DFT results

With PET-MAD-S 1.6 (machine-learned potential), we obtain for a neutral vacant molybdenum site in barium titanium molybdenum oxide Ba2TiMoO6 in Fm-3m (40-atom supercell, elemental reference states) a formation energy E_f of 3.0 eV. Calculations on a neutral chromium-on-tungsten antisite defect in chromium titanium tungsten nitride CrTiWN3 in P3m1 (24-atom supercell, elemental reference states) with r²SCAN (remark: doubtful: the cells may be in different spin or electronic states, so their differences needn't come from the stated change) yield a formation energy E_f of -1.0 eV. With LDA, we obtain for a neutral vacant tin site (site 5 of 8) in Ge2 S9 Se1 Sn8 in P1 (40-atom supercell, elemental reference states) (remark: doubtful: it includes the strain energy of another functional's geometry) a formation energy E_f of 1.0 eV. Calculations on a neutral In vacancy in Ni2CuIn in I-4m2 (32-atom cell, from the pure elements) with r2SCAN+rVV10 yield a formation energy E_f of 2.5 eV.